B3LYP-D4/C-PCM with no outer waters gives aqueous [NiCl3(H2O)3]⁻ (octahedral, triplet) a bond distance between Ni and Cl of 2.412 Å and a Ni–OH₂ distance of 2.166 Å.